According to optB88-vdW//rev-vdW-DF2, the reaction MoBr4(g) + 10/3 SiH3N(CH3)2(g) → MoSi2(s) + 4/3 SiHBr3(g) + 10/3 CH3NCH2(g) + 6 H2(g) (remark: this method missed its lab check, putting depositions too far uphill) has an electronic reaction energy of 1.55 eV, a reaction free energy with each gas at 1 bar (200 °C) of -2.68 eV, a reaction free energy with each gas at 1 bar (300 °C) of -3.41 eV and a reaction free energy with each gas at 1 bar (400 °C) of -4.14 eV.
According to DFT-PBEsol, a 5-atom Mg cluster on α-cristobalite SiO2(101) with 4.9 F per nm² (unreacted with the surface) (remark: the same calculation in r2SCAN+rVV10 missed its lab check; the flat form may be barely stable, or a saddle; the flat form isn't level) has an energy of the heaped or upright form less the flat-lying form of -0.76 eV.
At the RPBE on r²SCAN geometries level, Ni migration by the vacancy mechanism in V2AlC (P63/mmc) (on Al's site, paired with a vacancy of Al) (remark: the same calculation in r2SCAN missed its lab check; diffusion in real samples may be far faster) shows an activation energy of diffusion with equilibrium vacancies (against bulk Al) of 3.56 eV.
According to PBEsol on rescaled r²SCAN geometries, the point defect Pᵢ in Ni₂Al₃ (P3̄m1) (P takes a site of Al and pushes that atom out, under 1 bar each of PH3 and H2, if no compound forms) (remark: not checked against measurements) has a log10 of the solubility in P atoms per host atom (100 °C) of -6.1 and a log10 of the solubility in P atoms per host atom (400 °C) of -3.1.
According to r²SCAN+rVV10 on rev-vdW-DF2 geometries, an ordered monolayer of the carboxylic acid C7HF5O2 (R-COOH → RCOO* + ½ H2, R = pentafluorophenyl) on clean Ir(111) (remark: not checked against measurements; a thicker slab probably binds a little more strongly; a small difference, which magnifies errors) has a reaction energy per added molecule (on going from 2.62 to 3.14 per nm², negative if favourable) of -2.2 eV and a reaction energy per added molecule (on going from 3.14 to 3.93 per nm², negative if favourable) of -1.7 eV.
According to PW6B95-D3(BJ)//ωB97X-D3(BJ), the vapor-phase conversion of RhCl(CO)₂ into RhHBrCl(CO)₂ via HBr oxidative addition (remark: the same calculation in ωB97M-V missed its lab check on transition metals' reaction enthalpies) has a reaction enthalpy at 298 K of -49.6 kJ/mol.
According to BEEF-vdW on rev-vdW-DF2 geometries, an ordered monolayer of the phosphonic acid C7H9O3P (R-PO(OH)2 → RPO3H* + ½ H2, R = benzyl) on bare Al(111) (3.63 molecules per nm², 1 per cell) (remark: not checked against measurements) has a work function of the uncoated surface of 4.29 eV.
At the DFT-HSE06 level, the point defect Vac_{Y} in C-type Y₂O₃ (on the Y site with 6 O neighbours at a mean 2.28 Å, net spin 3 μB at charge +2 and 2 μB at charge +1) (remark: the spin is unsure) shows a mass-weighted displacement ΔQ between the charge states (+2/+1) of 2.68 amu^½ Å and a largest displacement of an atom between the charge states (+2/+1) of 0.18 Å.
According to RPBE on r²SCAN geometries, Si impurity in HfC (Fm3̄m) (rich limits set by the pure elements or spontaneous vacancies, ignoring other compounds) (remark: not checked against measurements) has an equilibrium activation energy of diffusion as an interstitial, from its most stable site (Hf-rich) of 5.84 eV and an equilibrium activation energy of diffusion as an interstitial, from its most stable site (C-rich) of 4.72 eV.
At the PBE0-D3(BJ)//ωB97X-D3(BJ) level, the bimolecular gas-phase exchange SiBr₄ + SiH₂Cl₂ → SiHBr₃ + SiHBrCl₂ (remark: not checked against measurements) shows an activation enthalpy at 298 K (from separated reactants, singlet path) of 158.3 kJ/mol.
At the DD-PBE0 on HSE06 geometries level, Mg on C's site next to N on C's site in C (Fd-3m) (charge +1, spin 1, about C3v symmetry, nucleus: Mg with 1 N at 1.80 Å and 11 C at 1.87 to 2.55 Å, part of the defect, 1.87 Å from the atom with the most spin) shows a quadrupole coupling eQVzz/h of ²⁵Mg of -16.8 MHz and a net spin on the atom (in its Voronoi cell) of 0.127 electrons.
At the DFT-r2SCAN level, fluorine incorporated in place of oxygen in an amorphous InGaZnO₄ network quenched at 270 kelvin per picosecond (at an O site originally bonded to Ga at 1.83 Å, Zn at 2.02 Å, In at 2.14 Å, In at 2.21 Å) (remark: a learned potential made the glass; not checked against measurements; one site in one model) shows a Fermi level, counted upwards from the conduction band minimum, at which the ion takes two electrons and parts into a neutral O vacancy and a distant ion (charge +1) of 0.36 eV.
At the r²SCAN+rVV10 level, monoclinic Hf₀.₂₅Zr₀.₇₅O₂, space group P21/c, doped with yttrium (6.25% of cation sites) and containing 1.56% compensating oxygen vacancies (stress-free, one quasi-random Zr23Hf7Y2O63 cell) shows a mean static permittivity (at fixed strain) of 18.7, a lowest principal static permittivity (at fixed strain) of 15.9, a middle principal static permittivity (at fixed strain) of 19.3 and a highest principal static permittivity (at fixed strain) of 20.9.
At the optB88-vdW on rev-vdW-DF2 geometries level, an ordered monolayer of the phosphonic acid C6H2F5O3P (R-PO(OH)2 → RPO3H* + H*, R = pentafluorophenyl, H* on a surface anion) on pristine (101̄0) face of GaN (remark: this kind of calculation missed its lab check; at one density or more, protons moved, so the layer isn't quite the equation's product) shows a packing density with the lowest energy per molecule (out of 2.43, 3.04 and 4.06) of 3.04 molecules/nm².
When TiSi (orthorhombic, Pnma) is measured, the formation enthalpy is -39.2 kcal/mol. According to DFT-r2SCAN, TiSi (Pnma) has a formation energy of -0.81 eV/atom.
According to r²SCAN+rVV10, a rearranged form of hydroxylated tetragonal SrTiO3(001), SrO-ended, with OH that bridge two Sr and lattice OH, after replacing 6.6 OH per nm² by Br (1.21 nm² cell) (remark: a rebuilt layer, which a real surface needn't reach) has a mean Bader charge before the modification (surface Sr bonded to 3 Br of the added atoms) of 1.63 e, a mean Bader charge after the modification (surface Sr bonded to 3 Br of the added atoms) of 1.59 e, a mean length of the intact back bonds to O before the modification (surface Sr bonded to 3 Br of the added atoms) of 2.621 Å and a mean length of the intact back bonds to O after the modification (surface Sr bonded to 3 Br of the added atoms) of 2.594 Å.
According to transition-state theory with Eckart tunneling on ωB97M-V//ωB97X-D3(BJ), the gas-phase insertion pathway from SiH₂I₂ + SiHCl to SiH₂ISiHClI (remark: this method missed its lab check on rates; overstated, as the saddle lies below the reactants; may be far slower at low pressure) has a log10 of the rate constant in cm³ molecule⁻¹ s⁻¹ (100 °C, high-pressure limit) of -14.0, a log10 of the rate constant in cm³ molecule⁻¹ s⁻¹ (200 °C, high-pressure limit) of -14.1, a log10 of the rate constant in cm³ molecule⁻¹ s⁻¹ (300 °C, high-pressure limit) of -14.1 and a log10 of the rate constant in cm³ molecule⁻¹ s⁻¹ (400 °C, high-pressure limit) of -14.1.
According to DFT-r2SCAN, an O atom (bonded to 2 In and 2 Zn; 2.76 Å from the defect) at interstitial H (charge -1; as a hydroxyl; nearest metals Zn at 2.4 Å, Zn at 2.4 Å, Zn at 2.6 Å, Zn at 2.8 Å and In at 2.9 Å) in amorphous indium zinc oxide with an atomic In:Zn ratio of 1:5 (remark: not checked against measurements; a learned potential made the glass; it may ionize in a larger cell; metals trap two of the electrons, and in HSE06 such forms are almost never as stable as charge +1; without the cell's charged background, about 0.2 eV higher per unit of positive charge; with the core hole its sign may differ) has an initial-state O 1s binding-energy shift (relative to its element's mean in the defect-free film) of 0.27 eV and an initial-state O 1s binding-energy shift (relative to the same atom without the defect) of 0.21 eV.
According to rev-vdW-DF2 on r²SCAN+rVV10 geometries, the reaction Si-H + HCl → Si-Cl + H2 of one molecule with one Si-H bond in hydrogenated amorphous silicon carbon nitride (SiCN:H) with 21 at.% H (model composition Si₄₆N₃₂C₂₆H₂₈) (at one 1.5 Å bond picked as typical, with the attacked Si bonded to H at 1.50, C at 1.82, C at 1.84 and C at 1.88 Å, and the leaving H to 1 Si) (remark: the same calculation in r2SCAN+rVV10 missed its lab check on reaction energies; the glass is a bond-switching model; this glass's gap and easiest reactions may be those of defects) has a reaction energy (from the free gas and the empty glass, with the by-product removed to the gas, negative if favourable) of -0.73 eV.
According to ωB97M-V/C-PCM//B3LYP-D4, OH⁻ attack on the Si-O bond of Si(OH)₃-OH in water (6 further explicit waters, etchant at 1 mol/L, associative path) (remark: this method missed its lab check; the change with temperature is unreliable) has a log10 of the Eyring rate per bond in s⁻¹ (80 °C, 1 mol/L of etchant) of 4.7.
At the RPBE-D3//r²SCAN+rVV10 level, HNMe2 adsorbed on fluorinated bixbyite In2O3(111), with 10.1 F per nm² (coverage 0.56 per nm², intact) (remark: not checked against measurements; one of several forms of this termination) shows an adsorption energy (negative if bound) of -1.50 eV.
According to r²SCAN + harmonic transition-state theory, an N dangling bond (backed by two Si and one Al) near the interface of Si₃N₄ on the polar faces of Al₀.₂₅Ga₀.₇₅N (1.2 Å into the amorphous Si3N4 from interface 1, the metal face, (0001), of Al0.25Ga0.75N against Si3N4, total charge 0, reaction: N-H → bare N + H on a nearby anion) (remark: one path at one site in one model; only H's modes are counted; no tunnelling; not checked against measurements) has a kinetic isotope effect on the forward rate, hydrogen over deuterium (at 125 °C) of 3.8, a kinetic isotope effect on the forward rate, hydrogen over deuterium (at 400 °C) of 2.3, a kinetic isotope effect on the reverse rate, hydrogen over deuterium (at 125 °C) of 4.0 and a kinetic isotope effect on the reverse rate, hydrogen over deuterium (at 400 °C) of 2.4.
At the DFT-HSE06 level, Fe migration by the interstitial mechanism in rutile SnO2 (P42/mnm) (path: the lowest for long-range travel along one line, charge +3) (remark: the supercell may bias an open shell's anisotropy; not checked against measurements) shows a lowest principal value of the saddle's elastic dipole less the ground state's orientation average (positive if it expands the crystal) of 2.5 eV, a middle principal value of the saddle's elastic dipole less the ground state's orientation average (positive if it expands the crystal) of 2.5 eV and a highest principal value of the saddle's elastic dipole less the ground state's orientation average (positive if it expands the crystal) of 2.8 eV.
According to r²SCAN+rVV10, the reaction B-O + H2 → B-H + H-O of one molecule with one B-O bond in Si₃₀B₈O₇₂ model of borosilicate glass with four B for every 15 Si (lowest found in a search over such bonds) (remark: this method missed its lab check on reaction energies; the glass is a bond-switching model) has a reaction energy (from the free gas and the empty glass, negative if favourable) of 0.36 eV.